DFT results

Formula	Space group	Functional	Remark	Compression modulus [GPa]
ordered Hf0.25Zr1.75Au2In	Amm2	r²SCAN	-	137
ZrSr3Ba3O8	C2/m	SOGGA11	-	67
Ni5CrC2N2	Cm	SevenNet-0 (machine-learned potential)	doubtful: it relaxed to a cell whose proportions differ from the given one's by over 8%	166
Tl2BaS2	R-3m	r2SCAN+rVV10	-	29
Ni4Au5	I4/mmm	EAM (force field)	-	145
BiGaPd2Ti2	I-42d	GGA-PBEsol	-	125
W4Te5S3	Cm	r2SCAN+rVV10	-	44
ordered CdAl1.5In0.5O4	R-3m	HSE06	-	177